Simulation summary

| Compound | Symmetry | Case | Method | Remark | Calculated band gap [eV] |
|---|---|---|---|---|---|
| AgBrCl3Cs2Li | Pmm2, #25 | - | M11 | - | 8.49 |
| chalcopyrite GaAlAs2 | I-42d | - | GW (G0W0 from r2SCAN) | - | 1.93 |
| FeTaTi2 | P4/mmm, #123 | (1 1 0) surface, 12.6 Å slab | r2SCAN+rVV10 | - | 0.00 |
| LaSeTeTl | R3m, #160 | - | evGW0@PBEsol | - | 1.98 |
| BaGa6Mg2 | Immm, #71 | - | AM05 | - | 0.00 |
| ordered AgTe0.5S0.5 | Cmc21, #36 | (1 0 0) surface, 11.1 Å slab | HSE12s | - | 1.07 |
| Al3Ni2Ru | P4/mmm, #123 | (1 0 1) surface, 8.4 Å slab | HSE06 | - | 0.00 |
| IrMn5 | P-62m, #189 | (10-10) surface, 7.6 Å slab | HISS | - | 0.00 |
| BaScIrO6 | P312 | - | r2SCAN+rVV10 | - | 0.00 |
| Fe2GeO5 | Cmcm, #63 | - | HSE12 | - | 3.31 |
| InS2Te | R-3m, #166 | (11-20) surface, 3.8 Å slab | HSE06 | doubtful | 0.47 |
| Fe5O8 | C2/m, #12 | (1 1 0) surface, 4.8 Å slab | HSE06 | - | 1.03 |